With r2SCAN meta-GGA, we obtain for KCuU2V2O12 (space group Pc) a net magnetic moment μ of 0.00 Bohr magnetons per atom. When Nb2InC (P63/mmc) is measured, the density is 8.3 g/cm³ (theoretical density from lattice parameters). Calculations on niobium indium carbide (space group Cmcm) with r2SCAN meta-GGA yield a ρ_calc of 8.28 g/cm^3, a cohesive energy E_c of 6.13 eV atom⁻¹ and a N(E_F) of 0.531 per eV per atom. With r2SCAN+U+rVV10, we obtain for Co6Ta2O9(TeO3)2 (space group R32) a ρ_calc of 6.51 g/cm^3 and a decomposition energy (negative if stable) of 19 meV per atom. With r2SCAN meta-GGA, we obtain for Co5Ga4As2 (space group R-3m) a B_0 of 50 GPa. Calculations on Hf2MoAl3 (space group R-3m) with r2SCAN meta-GGA yield a formation energy of -0.45 eV atom⁻¹. Calculations on Ta6Au5C4 (space group P6_3/mmc) with r2SCAN meta-GGA yield a ρ_calc of 16.11 g/cm^3, a decomposition energy (negative if stable) of 33 meV per atom, a cohesive energy E_c of 6.79 eV atom⁻¹ and a N(E_F) of 0.30 per eV per atom. With r2SCAN meta-GGA, we obtain for Ni5Ta4O15 (space group R-3) a formation energy of -2.24 eV atom⁻¹. With r2SCAN meta-GGA, we obtain for Th3Pd2Ge4 (0 0 1) (space group C2/m) a specific surface energy of 1.22 J/m2.